Q: What does r²SCAN give for tetragonal BaAgTeF (P4/nmm, #129)?
A: The elastic constant C33 is 48.99 GPa, the elastic constant C44 is 16.99 GPa, the Poisson's ratio (Hill average) is 0.330, the longitudinal speed of sound in a polycrystal is 3.269 km/s, the transverse speed of sound in a polycrystal is 1.647 km/s and the elastic Debye temperature is 188.0 K.